We ran DFT-LDA on orthorhombic ZnSb (Pbca) (remark: doubtful: the gap is so narrow that the bands may be crossed or inverted) and found that its calculated band gap is 0.14 eV. Experimentally, it has a band gap of 0.5 eV (298 K).
We ran DFT (r2SCAN) on the (110) surface of MgCrO4 (I41/amd) (4.7 Å film) (remark: doubtful) and found that its ionization energy is 7.96 eV.
When a two-dimensional (2D) nanosheet of InBi₂SbTe₆ (Pm, No. 6) (1 layer) is calculated with r2SCAN+D3(BJ), the energy of formation is -0.19 eV/atom.
We ran vdW-DF on WMoO6 (Pm) and found that its energy of formation is -2.17 eV/atom.
We ran PET-MAD-S 1.6 (machine-learned potential) on a neutral Hf-site vacancy (V_Hf) (site 1 of 2) in TaHfN₂ (Amm2, No. 38) (36-atom cell, from the pure elements) and found that its defect formation energy is 2.72 eV.
We ran hybrid DFT (HSE06) on a two-dimensional (2D) nanosheet of Cr₂ICl₂Br₃ and found that its calculated band gap is 2.97 eV.
When the (100) surface of Rb2S3 (Cmc21) (7.6 Å film) is calculated with DFT (PBE), the electron affinity is 2.71 eV.
When the (100) face of AlInN₂ (Pmn2₁, No. 31) (8.2 Å film) is calculated with DFT (PBEsol), the surface energy is 1.62 J/m2.